We ran MACE-MPA-0 (machine-learned potential) on AgCo2Cu2Al5 (C2/m) and found that its formation energy is -0.3 eV per atom. We ran r2SCAN+rVV10 on C10H10Cl2N2Pd (#12) and found that its formation energy is -0.2 eV per atom. We ran RPA@PBEsol on NiCoFeMn (#119) (remark: doubtful: it includes the strain energy of another functional's geometry) and found that its formation energy is 0.1 eV per atom. We ran HSE06 on GaB2N2As (#42) (remark: doubtful: it includes the strain energy of another functional's geometry) and found that its formation energy is -0.3 eV per atom. When SrAl2PtO6 (R-3) is calculated with r²SCAN, the formation energy is -2.6 eV per atom. When LiBGeS4 (I-4) is calculated with PET-MAD-S 1.6 (machine-learned potential), the formation energy is -0.7 eV per atom. We ran LDA on Ta3NbRu2 (C2/m) (remark: doubtful: it includes the strain energy of another functional's geometry) and found that its formation energy is -0.2 eV per atom. When Na2GeMoN4 (I-4) is calculated with PET-OMat-S (machine-learned potential), the formation energy is -0.4 eV per atom. We ran BEEF-vdW on ordered Hf0.75Ti0.25P (#156) and found that its formation energy is -1.2 eV per atom. When Pd3YbB2 (#191) is calculated with r2SCAN-L, the formation energy is -0.4 eV per atom. We ran r²SCAN on Zn2HgMg3S6 (#1) (P1 order with 50% unlike pairs) (remark: doubtful: it includes the strain energy of another functional's geometry) and found that its formation energy is -1.2 eV per atom. We ran MACE-MPA-0 (machine-learned potential) on Co3Ag7 (C2/m) and found that its formation energy is 0.3 eV per atom.